Calculated properties

Task: estimate the HSE06 on r²SCAN geometries result for an O atom (bonded to 2 In and 1 Ga at 1.85 to 2.15 Å) in amorphous multicomponent oxide with In, Ga and Zn cations in a mole ratio of 2:1:3 (non-defective cell, melt-quench realization 3) (remark: such values missed their lab check; a learned potential made the glass).
Answer: oxygen-17 quadrupolar coupling C_Q 4.47 MHz

Q: What does r2SCAN meta-GGA give for an O atom (bonded to 3 Ga; 3.26 Å from the defect) at an O vacancy (charge 0; the missing O was bonded to 2 Ga and 1 Zn; nearest metals Ga at 1.2 Å, Ga at 1.6 Å, Zn at 2.5 Å, Ga at 3.1 Å and Ga at 3.3 Å) in amorphous Ga-Zn mixed oxide with a molar Ga-to-Zn ratio of 5:1 (remark: such values missed their lab check; a learned potential made the glass)?
A: The oxygen-17 quadrupolar coupling C_Q is 5.77 MHz and the η_Q is 0.39.

Q: What does LAK on r²SCAN geometries give for an O atom (bonded to 1 In and 3 Zn; 3.47 Å from the defect) at interstitial H (charge +1; as a hydroxyl; nearest metals Zn at 2.2 Å, Zn at 2.4 Å, Zn at 2.5 Å, Zn at 2.6 Å and Zn at 3.0 Å) in amorphous In-Zn mixed oxide with a molar In-to-Zn ratio of 1:5 (remark: such values missed their lab check; a learned potential made the glass; includes a lasting rearrangement of the glass)?
A: The oxygen-17 quadrupolar coupling C_Q is 3.44 MHz.

Task: estimate the r2SCAN meta-GGA result for an O atom (bonded to 3 In and 1 Zn at 2.07 to 2.16 Å) in amorphous In-Zn mixed oxide with a molar In-to-Zn ratio of 2:1 (non-defective cell, melt-quench realization 5) (remark: such values missed their lab check; a learned potential made the glass).
Answer: oxygen-17 quadrupolar coupling C_Q -2.15 MHz and η_Q 0.49

Task: estimate the HSE06 on r²SCAN geometries result for an O atom (bonded to 2 In, 1 Ga and 1 Zn; 2.70 Å from the defect) at an O vacancy with one H 2.4 Å away (charge -1; as H on metal; the missing O was bonded to 2 Ga and 1 Zn; the metals nearest to the vacant site are Zn at 1.4 Å, Ga at 1.4 Å, Ga at 2.0 Å, Zn at 3.4 Å and Zn at 3.7 Å) in amorphous InGaZnO4 (cooled at 3 K/ps) (remark: such values missed their lab check; a learned potential made the glass; it may ionize in a larger cell; metals trap two of the electrons, and in HSE06 such forms are almost never as stable as charge +1).
Answer: oxygen-17 quadrupolar coupling C_Q 2.66 MHz

Task: estimate the r2SCAN meta-GGA result for an O atom (bonded to 1 Ga and 3 Zn at 1.97 to 2.05 Å) in amorphous multicomponent oxide with In, Ga and Zn cations in a mole ratio of 1:3:6 (non-defective cell, melt-quench realization 7) (remark: such values missed their lab check; a learned potential made the glass).
Answer: oxygen-17 quadrupolar coupling C_Q -2.18 MHz and η_Q 0.57

Q: What does r2SCAN meta-GGA give for an O atom (bonded to 4 In; 3.19 Å from the defect) at interstitial H (charge +1; as a hydroxyl; nearest metals In at 2.3 Å, Ga at 2.4 Å, Ga at 2.7 Å, In at 3.0 Å and In at 3.2 Å) in amorphous In-Ga oxide (In:Ga = 2:1) (remark: such values missed their lab check; a learned potential made the glass)?
A: The oxygen-17 quadrupolar coupling C_Q is -2.83 MHz and the η_Q is 0.78.

Q: What does HSE06 on r²SCAN geometries give for an O atom (neighbours Ga at 1.79 Å (which has 4 O), In at 2.01 Å (5 O), Zn at 2.03 Å (5 O); 2.15 Å from the defect) at an O vacancy holding one H (charge +1; as H on metal; the missing O was bonded to 2 In and 2 Ga; nearest metals In at 2.1 Å, Ga at 2.2 Å, Ga at 2.4 Å, In at 2.5 Å and Zn at 2.9 Å) in amorphous multicomponent oxide with In, Ga and Zn cations in a mole ratio of 2:3:1 (remark: such values missed their lab check; a learned potential made the glass)?
A: The oxygen-17 quadrupolar coupling C_Q is -4.68 MHz and the η_Q is 0.75.

Q: What does r2SCAN meta-GGA give for an O atom (bonded to 3 Ga; 3.41 Å from the defect) at interstitial H (charge -1; as H on metal; nearest metals Ga at 1.5 Å, In at 2.7 Å, Ga at 2.8 Å, Ga at 3.5 Å and Ga at 3.6 Å) in amorphous In-Ga oxide (In:Ga = 1:2) (remark: such values missed their lab check; a learned potential made the glass; usually not the lowest form at this charge; includes a lasting rearrangement of the glass)?
A: The oxygen-17 quadrupolar coupling C_Q is 6.30 MHz and the η_Q is 0.34.

Q: What does HSE06 on r²SCAN geometries give for an O atom (bonded to 1 In, 1 Ga and 2 Zn; 2.76 Å from the defect) at two interstitial H from a split H2 (charge 0; as one H on metal and a hydroxyl; the metals nearest to either H are Zn at 1.6 Å, Zn at 2.5 Å, In at 2.6 Å, In at 2.6 Å and In at 2.8 Å) in amorphous multicomponent oxide with In, Ga and Zn cations in a mole ratio of 1:1:2 (remark: such values missed their lab check; a learned potential made the glass)?
A: The oxygen-17 quadrupolar coupling C_Q is -2.90 MHz.

Q: What does HSE06 on r²SCAN geometries give for an O atom (bonded to 2 Ga and 1 Zn; 3.32 Å from the defect) at an O vacancy (charge +2; the missing O was bonded to 1 In, 1 Ga and 1 Zn; nearest metals Ga at 2.4 Å, Zn at 2.6 Å, In at 2.6 Å, Ga at 2.8 Å and Ga at 2.9 Å) in amorphous multicomponent oxide with In, Ga and Zn cations in a mole ratio of 1:4:1 (remark: such values missed their lab check; a learned potential made the glass; the sign means little, as η is near 1)?
A: The oxygen-17 quadrupolar coupling C_Q is -5.74 MHz.

Task: estimate the HSE06 on r²SCAN geometries result for an O atom (bonded to 2 In and 1 Zn at 1.94 to 2.18 Å) in amorphous multicomponent oxide with In, Ga and Zn cations in a mole ratio of 5:1:6 (non-defective cell, melt-quench realization 5) (remark: such values missed their lab check; a learned potential made the glass).
Answer: oxygen-17 quadrupolar coupling C_Q 3.31 MHz

Task: estimate the HSE06 on r²SCAN geometries result for an O atom (bonded to 5 Zn; to 4 Zn without the defect; 2.53 Å from the defect) at an O vacancy with one H 2.2 Å away (charge -1; as H on metal; the missing O was bonded to 1 In and 3 Zn; the metals nearest to the vacant site are Zn at 1.6 Å, In at 1.9 Å, Zn at 2.1 Å, Zn at 2.2 Å and Zn at 3.2 Å) in amorphous In-Zn mixed oxide with a molar In-to-Zn ratio of 1:3 (remark: such values missed their lab check; a learned potential made the glass; the structure isn't a minimum in HSE06; it may ionize in a larger cell; metals trap two of the electrons, and in HSE06 such forms are almost never as stable as charge +1).
Answer: oxygen-17 quadrupolar coupling C_Q 1.57 MHz

Task: estimate the HSE06 on r²SCAN geometries result for an O atom (bonded to 4 In at 2.15 to 2.26 Å) in amorphous multicomponent oxide with In, Ga and Zn cations in a mole ratio of 10:1:1 (non-defective cell, melt-quench realization 5) (remark: such values missed their lab check; a learned potential made the glass).
Answer: oxygen-17 quadrupolar coupling C_Q -1.40 MHz

Task: estimate the LAK on r²SCAN geometries result for an O atom (bonded to 1 In, 1 Ga and 1 Zn; 2.96 Å from the defect) at an O vacancy (charge +2; the missing O was bonded to 2 Ga and 1 Zn; nearest metals Ga at 1.9 Å, Zn at 2.6 Å, Ga at 2.6 Å, Ga at 3.3 Å and Zn at 3.4 Å) in amorphous multicomponent oxide with In, Ga and Zn cations in a mole ratio of 1:3:2 (remark: such values missed their lab check; a learned potential made the glass).
Answer: oxygen-17 quadrupolar coupling C_Q 4.44 MHz

Q: What does HSE06 on r²SCAN geometries give for an O atom (bonded to 1 In and 2 Zn at 1.84 to 2.09 Å) in amorphous In-Zn mixed oxide with a molar In-to-Zn ratio of 1:1 (non-defective cell, melt-quench realization 5) (remark: such values missed their lab check; a learned potential made the glass)?
A: The oxygen-17 quadrupolar coupling C_Q is 5.29 MHz.